Q: What does GFN1-xTB (tight binding) give for ordered Ge1.25Si1.75C (space group Pm) (+2% strain along the [001] axis, no transverse cell relaxation)?
A: The density of states within about 0.4 eV of the Fermi level is 0.090 states/eV per atom.

Q: What does BEEF-vdW give for Yb3PbC (space group Pm-3m)?
A: The volume is 25.4 Å³ per atom.

Task: estimate the HSE06 result for Cs2TlCl5 (space group I4mm).
Answer: mean electron effective mass 0.71 electron masses

Q: What does PBEsol+DMFT give for Mo3S2Te4 (space group P3m1)?
A: The largest lasting moment of a d shell in the paramagnet is 0.160 μB, the largest instantaneous moment of a d shell is 1.827 μB and the mass enhancement of the quasiparticles is 1.150.

Q: What does r2SCAN give for L10 iron platinum (+1.5% [110]/[001] shear strain)?
A: The mean distance to the nearest neighbour is 2.665 Å, the shortest distance from Fe to its first shell of neighbours is 2.665 Å and the longest distance from Fe to its first shell of neighbours is 2.729 Å.

Q: What does r2SCAN give for In5C3P (space group P63mc)?
A: The formation energy is 0.64 eV per atom.

Q: What does MACE-MPA-0 (machine-learned potential) give for Cd3MgS2Se2 (space group R-3m)?
A: The formation energy is -0.67 eV per atom.

Task: estimate the HSE06 result for LaCu (space group P63/mmc).
Answer: volume 27.0 Å³ per atom

Task: estimate the r2SCAN result for Co3Pd2Si5 (space group C2/m).
Answer: density of states within about 0.2 eV of the Fermi level 0.411 states/eV per atom

Q: What does PBEsol give for CaScIrPt (space group Amm2)?
A: The mean distance to the nearest neighbour is 2.792 Å, the lattice constant a is 4.445 Å, the lattice constant b is 3.219 Å, the lattice constant c is 10.57 Å and the mean distance from the Sc site to its 7 nearest neighbours is 2.827 Å.

Q: What does vdW-DF2 give for MgY3Sn2 (space group P4/mmm)?
A: The volume is 28.4 Å³ per atom.

Task: estimate the HISS result for Pb2Sn2SeS3 (space group Cmmm) (-0.5% strain applied along the [001] axis).
Answer: volume 25.9 Å³ per atom